r2SCAN meta-GGA gives the (110) surface of Mn5FeCo4 (P4/mmm) (5.9 Å film) a work function of 4.42 eV. BEEF-vdW predicts that a mercury substitutional on aluminum (Hg$_\text{Al}$) in Al$_4$Fe$_7$Ge$_6$ (Im$\bar{3}$m, cubic) (on 1 of 8 sublattice sites) has a density of states within about 0.4 eV of the Fermi level of 0.576 states/eV per atom, a spin polarisation near the Fermi level of -57.84 %, a net spin moment of the cell of 17.96 μB and a largest spin moment on one atom of 1.730 μB. DFT (PBEsol) predicts that the (11-20) surface of PtCoGe (P3m1) (4.0 Å film) has a mean distance to the nearest neighbour of 2.412 Å, a distance between the film's outermost nuclei of 2.351 Å and a shortest distance between two atoms of 2.296 Å. r2SCAN+SOC gives CdZn$_2$O$_3$ (Cmc2$_1$, orthorhombic) a volume of 13.1 Å³ per atom.